crystal  space group  system  method  remark  result
Ta4TiV3Fe4  P2/m  -  DFT (r2SCAN)  -  V/N 13.9 A^3/atom
GeNi8SiY2  Immm, No. 71  -  DFT (r2SCAN)  -  average DOS within approximately ±0.4 eV of the Fermi level 0.621 states/eV per atom
Pb3S4SeZn2  R3m, No. 160  -  DFT-PBEsol  -  mass per unit volume 7.219 g/cm³; mean distance to the closest neighbouring atom 2.703 Å; lattice parameter a 3.915 Å; lattice parameter c 49.90 Å; average Zn-site bond length (6 nearest neighbors) 2.643 Å
Cd3MgSe6Zn2  Cm, No. 8  -0.5% biaxial strain in the (001) plane  AK13  -  conduction-band effective mass 0.23 m0
PtS6SnZr  P3m1, No. 156  +1% biaxial strain in the (0001) plane  PET-MAD-S 1.6+D3(BJ) (machine-learned potential)  -  E_strained − E_unstrained 2.356 meV atom⁻¹; avg. in-plane stress (+ = tension) 1.769 GPa
MoSeTe  Cm  -  rev-vdW-DF2  doubtful  conduction-band effective mass 0.58 m0
In5GaP2As4  P4mm  -  DFT (r2SCAN)  -  E_f -0.09 eV atom⁻¹
Bi2Li2Th  P-3m1, No. 164  at 1 GPa  r2SCAN+rVV10  -  V/N 27.8 A^3/atom
GeMnSn  I4mm, No. 107  -  rSCAN  -  average DOS within approximately ±0.2 eV of the Fermi level 0.476 states/eV per atom; average Fermi velocity 7.266 10⁵ m/s; spin polarization near the Fermi level -5.49 %; maximum atom-resolved spin moment 3.449 Bohr magnetons
MnCo2Ga3  P4/mmm  -  DFT (r2SCAN)  -  mass per unit volume 8.583 g/cm³; mean distance to the closest neighbouring atom 2.498 Å; lattice parameter a 2.787 Å; lattice parameter c 9.511 Å; average distance from the Ga site to its first coordination shell 2.617 Å
C4H5BrN2O  P-1, No. 2  at 1 GPa  HSE06+D3(BJ)  -  calculated E_g (direct) 5.044 eV; harmonic average of the effective mass of holes over crystal directions 2.586 m0
AlPSiS  P3m1  -  PET-OMAD-S+D3(BJ) (machine-learned potential)  -  VRH shear modulus G 31.44 GPa; Young's modulus (Voigt–Reuss–Hill average) 77.53 GPa; second-order elastic constant C11 136.4 GPa; second-order elastic constant C12 28.47 GPa; second-order elastic constant C13 20.60 GPa; second-order elastic constant C33 59.27 GPa
Au8Bi2Sb  C2/m, No. 12  -  PET-MAD-S 1.6 (machine-learned potential)  -  V/N 21.3 A^3/atom
CoCu2W  R-3m, No. 166  -  DFT-PBEsol  -  average DOS within approximately ±0.2 eV of the Fermi level 0.846 states/eV per atom; average Fermi velocity 3.492 10⁵ m/s; spin polarization near the Fermi level -36.23 %; maximum atom-resolved spin moment 1.678 Bohr magnetons
Al5Nb  R32, No. 155  -  LAK  -  average DOS within approximately ±0.2 eV of the Fermi level 0.217 states/eV per atom
rubidium hexafluorotantalate (RbTaF6)  R-3m, No. 166  -  hybrid DFT (HSE06)  -  strong optical absorption onset E_onset at 10 μm⁻¹ 8.800 eV; reflectivity at 589 nm 2.976 %; real refractive index (589 nm) 1.417; imaginary part of the refractive index at 589 nm 0.000; real refractive index (193 nm) 1.528; imaginary part of the refractive index at 193 nm 0.000